Computed values

Compound & System & Functional & Remark & Result \\
\hline
reaction Sc(Me-amd)3* → Sc(Me-amd)2* + Me-amd* on Al/Sc-terminated Al3Sc(111) & Me-amd: N,N'-dimethylacetamidinate & rev-vdW-DF2 & this method puts whole depositions too far uphill & energy change of the surface reaction, each species adsorbed on its own -0.33 eV \\
the reaction IrF6* + AlCl3* → IrF5* + AlCl3F* on Al/Ir-terminated IrAl(110) & - & rev-vdW-DF2 & this method puts whole depositions too far uphill; the surface itself rearranges & energy change of the surface reaction, each species adsorbed on its own -2.39 eV \\
the reaction Ru(CH2CHCHCH2)(CO)3* + O* → Ru(CH2CHCHCH)(CO)3* + OH* on Ru(0001) & - & r²SCAN+rVV10//rev-vdW-DF2 & this method puts whole depositions too far uphill & energy change of the surface reaction, each species adsorbed on its own 0.45 eV \\
clean TiN(100) surface & reaction C5H13O2Si* → C3H7* + C2H6O2Si* at a full inhibitor layer of trimethoxy(propyl)silane (bound by Si(nPr)(OMe)3 → SiC5H13O2* + CH3O*; 1.7 per nm²), cell footprint 1.78 nm² & rev-vdW-DF2//r²SCAN+rVV10 & r2SCAN+rVV10 missed its lab check on layers' densities and losses; the products may lie far above their lowest places & reaction energy before product desorption 1.52 eV \\
dissociation of adsorbed HCO into adsorbed CO and H on Rh(211) & - & r²SCAN+rVV10//rev-vdW-DF2 & not checked against measurements; the slab's lower magnetic state isn't used & energy change of the surface reaction, each species adsorbed on its own -0.93 eV \\
elementary step *CH$_3$NH → *CH$_2$NH + *H on the Si/Ti-terminated (131) facet of TiSi$_2$ (C54 structure, a < b < c) & - & optB88-vdW//rev-vdW-DF2 & not checked against measurements & energy change of the surface reaction, each species adsorbed on its own 0.20 eV \\
clean W(110) surface & reaction MoCl5 → MoCl4* + Cl* at a full inhibitor layer of benzaldehyde (bound by benzaldehyde → C7H5O* + ½ H2; 2.0 per nm²), cell footprint 1.48 nm² & optB88-vdW//r²SCAN+rVV10 & not checked against measurements; other bonds change too; the inhibitors move aside, over an unknown barrier & reaction energy from the separated reactants to the adsorbed products -0.54 eV \\
clean Si(001)-(2×1) surface & reaction Ge2H6(g) → GeH3* + GeH3* (dissociative adsorption; the two halves go to facing atoms of two dimer rows) at whichever two nearby dimer atoms give the lowest path (bare Si and bare Si), cell cross-section 2.36 nm² parallel to the surface & r²SCAN+rVV10 & not checked against measurements; a state with two lone dangling bonds may have a lower, spin-polarized form & E$_{rxn}$ (product vs. separated reactants) -2.27 eV \\
a-Si$_3$N$_4$ with an areal density of 4.3 per nm² for NH$_2$ and 4.3 per nm² for NH & reaction N-H* + Ru(C6H6)(chd) → N-Ru(C6H6)(chd·H)* (Ru(C6H6)(chd) = (benzene)(1,3-cyclohexadiene)ruthenium), cell footprint 1.16 nm² & rev-vdW-DF2//r²SCAN+rVV10 & not checked against measurements; its edge-sharing tetrahedra may be unusually reactive; one patch of a glass that a learned potential made; other bonds change too; the slab has a lower form & reaction energy from the separated reactants to the adsorbed products 0.13 eV \\
bare Cu(111) & reaction Hf(MeCp)2Me(OMe) → Hf(MeCp)2(OMe)* + Me* (Hf(MeCp)2Me(OMe) = methoxo(methyl)bis(methylcyclopentadienyl)hafnium) at a full inhibitor layer of 3-hexyne (bound by hexyne → C6H9* + ½ H2; 2.7 per nm²), 1.48 nm² cell & rev-vdW-DF2//r²SCAN+rVV10 & not checked against measurements; a product has no bond to the surface, and might desorb; the inhibitors move aside, over an unknown barrier & reaction energy from the separated reactants to the adsorbed products 0.93 eV \\
COOH* dissociation to CO$_2$* + H* on the (110) face of the γ phase of TiAl, Al-terminated & - & optB88-vdW//rev-vdW-DF2 & not checked against measurements & energy change of the surface reaction, each species adsorbed on its own -1.09 eV \\
dissociation of adsorbed BH$_2$ into adsorbed BH and H on Mo(321) & - & RPBE//rev-vdW-DF2 & not checked against measurements & energy change of the surface reaction, each species adsorbed on its own -0.14 eV \\
the reaction BHOC(CH3)(CHC(CH3)(O))* → BOC(CH3)(CHC(CH3)(O))* + H* on Co(0001) & - & r²SCAN+rVV10//rev-vdW-DF2 & not checked against measurements & energy change of the surface reaction, each species adsorbed on its own 0.02 eV \\
BHOC(CH$_3$)(CHC(CH$_3$)(O))* → BH* + acac* on Ir(211) & acac: acetylacetonate & r²SCAN+rVV10//rev-vdW-DF2 & not checked against measurements & energy change of the surface reaction, each species adsorbed on its own -0.54 eV \\
Mo(PF$_3$)_ads → Mo_ads + PF$_3$_ads step on the Si-terminated Mo$_3$Si(110) surface & - & optB88-vdW//rev-vdW-DF2 & this method puts whole depositions too far uphill & energy change of the surface reaction, each species adsorbed on its own -0.01 eV \\
methylated a-SiO$_2$ (SiOCH model) with 2.8 Si-CH$_3$ and 1.4 OH per nm² & reaction O-H* + Ru(C6H6)(chd) → O-Ru(chd)(C6H6·H)* (Ru(C6H6)(chd) = (benzene)(1,3-cyclohexadiene)ruthenium), cell footprint 1.45 nm² & rev-vdW-DF2//r²SCAN+rVV10 & not checked against measurements; one patch of a glass that a learned potential made; the slab may have a lower form & reaction energy from the separated reactants to the adsorbed products 0.04 eV \\
Al(CH$_2$CHCH$_2$)I* dissociation into AlI* and CH$_2$CHCH$_2$* on the Al/Co-terminated CoAl(110) surface & - & RPBE//rev-vdW-DF2 & this method puts whole depositions too far uphill & energy change of the surface reaction, each species adsorbed on its own -0.42 eV \\
amorphous HfO2 with 6.7 OH per nm² & reaction O-H* + PH2(tBu) → O-PH(tBu)* + H2 (PH2(tBu) = (tert-butyl)phosphine), 1.19 nm² cell & ωB97M-V//r²SCAN+rVV10 & not checked against measurements; one patch of a glass that a learned potential made; other bonds change too & reaction energy from the separated reactants to the separated products 0.50 eV \\
amorphous Ta2O5 with 4.7 OH per nm² & reaction [C2H5O]* + Hf(NMe2)4 → NMe2* + [C2H5O]Hf(NMe2)3 (Hf(NMe2)4 = tetrakis(dimethylamido)hafnium) at a full inhibitor layer of ethanol (bound by EtOH + OH* → C2H5O* + H2O; 4.7 per nm²), 1.27 nm² cell & HSE06-D3(BJ)//r²SCAN+rVV10 & not checked against measurements; in the adsorbed product the ligand only bridges to the surface; one patch of a glass that a learned potential made; the slab has a lower form & reaction energy from the separated reactants to the adsorbed products -1.29 eV \\
the reaction CH2NH* → CHNH* + H* on Al-terminated Al3Ta(110) & - & RPBE//rev-vdW-DF2 & not checked against measurements & energy change of the surface reaction, each species adsorbed on its own 0.43 eV \\
amorphous Al2O3 with 7.2 OH per nm² & reaction O-H* + WCl5 → O-WCl4* + HCl at a full inhibitor layer of (dimethylamino)trimethylsilane (bound by SiMe3(NMe2) + H* → SiC3H9* + C2H7N; 2.7 per nm²), 1.11 nm² cell & rev-vdW-DF2//r²SCAN+rVV10 & not checked against measurements; one patch of a glass that a learned potential made; the slab has a lower form & reaction energy from the separated reactants to the adsorbed products 0.25 eV; reaction energy from the separated reactants to the separated products -0.07 eV \\
*Ti(CH$_3$) → *Ti(CH$_2$) + *H on Al$_3$Ti(110) (Al-terminated) & - & rev-vdW-DF2 & this method puts whole depositions too far uphill; the program warned about an electronic state & energy change of the surface reaction, each species adsorbed on its own 0.15 eV \\
CH$_3$NC* dissociation to CH$_2$NC* + H* on Ni-terminated δ-Ni$_2$Si(100) (cell axes ordered b < a < c) & - & optB88-vdW//rev-vdW-DF2 & not checked against measurements & energy change of the surface reaction, each species adsorbed on its own 0.58 eV \\
the reaction Al(CH3CH(CH2)CH3)3* + CuI* → Al(CH3CH(CH2)CH3)3I* + Cu* on Al-terminated θ-CuAl2(001) & - & rev-vdW-DF2 & this method puts whole depositions too far uphill; the surface itself rearranges & energy change of the surface reaction, each species adsorbed on its own 0.27 eV \\
dissociation of adsorbed NH$_2$ into adsorbed NH and H on the Al/Rh-terminated RhAl(110) surface & - & optB88-vdW//rev-vdW-DF2 & not checked against measurements & energy change of the surface reaction, each species adsorbed on its own -0.22 eV \\
a-WO$_3$ surface (4.1 OH nm⁻²) representing the native oxide of tungsten & reaction O-H* + HfCpCl3 → O-Hf(C5H5)Cl2* + HCl (HfCpCl3 = trichloro(cyclopentadienyl)hafnium), cell footprint 1.46 nm² & rev-vdW-DF2//r²SCAN+rVV10 & not checked against measurements; one patch of a glass that a learned potential made & reaction energy from the separated reactants to the adsorbed products -0.61 eV; reaction energy from the separated reactants to the separated products -0.55 eV; product desorption energy 0.06 eV \\
bare bixbyite In2O3(111) & ligand transfer O* + NbCl5 → O-NbCl4* + Cl*, which hands Cl to a top In atom (originally bonded to 5 O), 1.78 nm² cell & RPBE//r²SCAN+rVV10 & not checked against measurements; other bonds change too & product energy with respect to the separated reactants -1.28 eV; reaction energy from the separated reactants to the product, at the best site found -1.81 eV \\
the reaction CH3CHO* → CH3CO* + H* on Co/Si-terminated CoSi2(110) & - & rev-vdW-DF2 & not checked against measurements & energy change of the surface reaction, each species adsorbed on its own 0.38 eV \\
hydrogen-terminated Si(001)-2×1 surface with SB steps in the non-rebonded configuration & reaction H* + H* → H2(g) (recombinative desorption) at two neighbouring atoms of a step's edge (Si-H and Ge-H), cell cross-section 4.73 nm² parallel to the surface & r²SCAN+rVV10 & not checked against measurements; a state with two lone dangling bonds may have a lower, spin-polarized form & energy change of reaction up to the adsorbed products 2.20 eV \\
reaction iPr-amd* → CH3CH(CH3)NC(CH3)NC(CH3)CH3* + H* on Co/Si-terminated CoSi(100) & iPr-amd: N,N'-diisopropylacetamidinate & rev-vdW-DF2 & not checked against measurements & energy change of the surface reaction, each species adsorbed on its own 0.29 eV \\